Calculated properties

With HSE06 on r2SCAN+rVV10 geometries, we obtain for a Pca2_1 HfO2 (101) slab in vacuum (8 cation layers) (polar direction c, surface excess of 1 O per 36 Å² on each side, as peroxo species) (remark: not checked against measurements; it may have no barrier to the lower form; only metastable) a vacuum level of the positively polarized surface relative to the negatively polarized surface of -2.29 eV and a change in ionization potential relative to the bare film (from the bulk VBM, averaged over both surfaces) of 1.26 eV. With LDA on r2SCAN+rVV10 geometries, we obtain for a Pca2_1 Hf0.5Zr0.5O2 (111) slab in vacuum (5 cation layers) (polar axis c, Hf and Zr in alternate planes, at -3% biaxial strain, with 1 × (OH⁻ added on the positive face and H⁺ added on the negative face) per 43 Å² cell) (remark: not checked against measurements; sensitive to the arrangement of H) a vacuum level of the positively polarized surface relative to the negatively polarized surface of 0.06 eV. Calculations on a Pca2_1 ZrO2 (001) slab in vacuum (6 cation layers) (polar c axis, 2 NH3 adsorbed on each surface per 27 Å² cell, surfaces labeled by the as-cut polarization) with PBEsol on r2SCAN+rVV10 geometries (remark: not checked against measurements; the film left that phase as it relaxed, and what it became depends on the search; sensitive to the arrangement of H) yield a vacuum level of the positively polarized surface relative to the negatively polarized surface of -1.12 eV.